First-principles data

[r2SCAN] Ge1 O5 Rb1 Sb1 [Pna2_1, orthorhombic]: average Bader volume per Rb atom = 26.1 Å3, average Bader volume per Ge atom = 7.8 Å3, average Bader volume per Sb atom = 8.8 Å3, average Bader volume per O atom = 15.7 Å3
[r2SCAN] SrAgAu2Ga2 [P-3m1]: mean Bader effective charge Q_B of Sr = 1.45 e, mean Bader effective charge Q_B of Ag = 0.04 e, mean Bader effective charge Q_B of Au = -1.05 e, mean Bader effective charge Q_B of Ga = 0.31 e
[r2SCAN] Nd4 O12 Zr3 [P-1, triclinic]: energy spacing of the two uppermost valence bands = 0.01 eV
[r2SCAN+rVV10] Ag2 Ca1 Ge1 Se4 [I222, orthorhombic]: electron effective mass along the a axis = 0.24 mₑ, effective electron mass in the c direction = 0.35 mₑ, electron m* (∥ b) = 0.41 mₑ
[r2SCAN] Al11 La1 Rh1 [C2/m, monoclinic]: reflectivity at 450 nm = 70 %, reflectivity at 550 nm = 73 %, reflectivity at 633 nm = 75 %, reflectivity at 650 nm = 75 %
[r2SCAN] BaSrRhO4 [I4mm]: G = 57.7 GPa, Young's modulus E = 150 GPa, Poisson's coefficient ν = 0.30, mass per unit volume = 6.43 g cm⁻³, modulus of hydrostatic compression = 127 GPa, elastic anisotropy index Aᵁ = 0.29
[r2SCAN] Ni2RhIr2 [P-3m1]: shortest Ni–Ni bond length = 2.48 Å, Ni–Ir nearest-neighbor distance = 2.56 Å, shortest Rh–Rh bond length = 2.67 Å
[r2SCAN] S4 Se3 Si1 Y8 [R-3m, rhombohedral]: 400–700 nm absorption cross section per volume of a sphere in water in the small-particle limit = 33 μm²/μm³, 700–1350 nm absorption cross section per volume of a sphere in water in the small-particle limit = 14 μm²/μm³
[r2SCAN+U+rVV10] Cl6 Cs1 Dy1 Mn1 [P312, trigonal] (remark: 4f levels left out): distance to the convex hull = 45 meV per atom, mass per unit volume = 3.12 g cm⁻³, M_tot (excl. 4f) = 5 μB per formula unit
[r2SCAN+U shifted to the HSE06 gap] Mn1 Nb1 O6 Zn2 [P1, triclinic]: direct absorption onset at α = 1 μm⁻¹ = 2.92 eV, calculated absorption onset energy minus bandgap = 0.29 eV, direct absorption onset at α = 10 μm⁻¹ = 3.96 eV, α_dir(589 nm) = 0.00 per μm, ideal solar cell efficiency for a 0.5 μm thick absorber with direct absorption only = 4.5 %
[r2SCAN] BaTiV2O8 [C2/m]: V–O nearest-neighbor distance = 1.66 Å, Ti–O nearest-neighbor distance = 1.92 Å, Ba–O nearest-neighbor distance = 2.74 Å
[r2SCAN] H1 Ru1 Sc1 [Pmma, orthorhombic]: DOS at the Fermi level = 0.16 per eV per atom
[r2SCAN+rVV10] Bi1 La6 P2 S3 [C2/m, monoclinic]: ρλ along the worst axis = 35.1 ×10⁻¹⁶ Ω m²
[r2SCAN] Br2 Cu4 O12 Pb1 Se4 [C2/c, monoclinic]: formation energy = -0.8 eV atom⁻¹
[r2SCAN] Cu2 Se1 [P42_12, tetragonal]: orbital-resolved DOS at E_F for Cu 3d (eV⁻¹ per Cu atom) = 0.009, orbital-resolved DOS at E_F for Se 4p (eV⁻¹ per Se atom) = 0.013
[r2SCAN] In4Sn5 [C2/m]: bare intraband plasma frequency ħω_p = 7.80 eV, lowest bare plasma energy over all polarisations = 5.47 eV, lowest plasmon frequency = 12.45 eV, plasmonic quality factor −ε_1/ε_2 at 633 nm = 1.1, α_s (opaque sample) = 16 %, VLT (10 nm film) = 10 %
[r2SCAN] Ag1 Hg2 Pd3 [Cmmm, orthorhombic]: ρλ along the worst axis = 17.2 ×10⁻¹⁶ Ω m²
[r2SCAN] Ba1 Ga2 In2 Mg1 [P-3m1, trigonal]: reflectivity at 450 nm = 64 %, reflectivity at 550 nm = 66 %, reflectivity at 633 nm = 67 %, reflectivity at 650 nm = 67 %
[r2SCAN] Bi2 In1 Mg9 [P4/mmm, tetragonal]: bare intraband plasma frequency ħω_p = 5.92 eV, lowest bare plasma energy over all polarisations = 5.25 eV, lowest plasmon frequency = 11.92 eV, plasmonic quality factor −ε_1/ε_2 at 633 nm = 0.55, α_s (opaque sample) = 26 %, VLT (10 nm film) = 15 %
[r2SCAN] Co2 Ni1 Sc3 [P4/mmm, tetragonal]: perceptual lightness L* = 71, a* (CIELAB colour) = 2, b* value = -4, C* (CIELAB color) = 4
[r2SCAN] H8 Mg2 Na2 Ru1 [Pbam, orthorhombic]: Pugh ratio (K/G) = 1.41, longitudinal speed of sound = 5.87 km s⁻¹, S-wave velocity V_S = 3.54 km s⁻¹, average sound velocity = 3.92 km s⁻¹, Debye characteristic temperature = 534 K, κ_L,min = 1.5 W m-1 K-1
[HSE06] C8H11N9O5 [P2_1/m, monoclinic]: calculated minimum direct band gap = 3.01 eV, calculated energy gap including spin-orbit interaction = 2.98 eV
[r2SCAN] B6 Ru1 Y2 [Pbam, orthorhombic]: bare intraband plasma frequency ħω_p = 1.60 eV, lowest bare plasma energy over all polarisations = 1.23 eV, lowest plasmon frequency = 19.87 eV, α_s (opaque sample) = 54 %, VLT (10 nm film) = 23 %, hyperbolic bandwidth = 0.00 eV
[r2SCAN] Al4 Ir1 Rh1 Y2 [Amm2, orthorhombic]: DOS at the Fermi level = 0.61 per eV per atom